Calculated properties

## orthorhombic Ni<sub>5</sub>AuZn<sub>6</sub> (space group Pmmm), Pd<sub>Ni</sub> (next to 4 Ni and 8 Zn), 1 in 10
r²SCAN results
near-Fermi-level density of states (DOS, window half-width ≈ 0.4 eV): 0.317 states/eV per atom

## Pd<sub>2</sub>GaSb, (100) slab, about 7 Å thick (on the ordered crystal's own axes), with Pb for the outermost Sb
GGA-PBE results
near-Fermi-level density of states (DOS, window half-width ≈ 0.2 eV): 0.449 states/eV per atom

## trigonal Sn<sub>2</sub>Ge<sub>5</sub>Si<sub>5</sub> (space group P3m1), neutral Si<sub>Ge</sub> (site 2 of 5), 36-atom cell, from the pure elements
MACE-MPA-0 (machine-learned potential) results
formation enthalpy: 0.14 eV

## HfPtSi (space group Pnma), Ti substituting for Hf, 1 in 8
r²SCAN results
substitution energy: 0.34 eV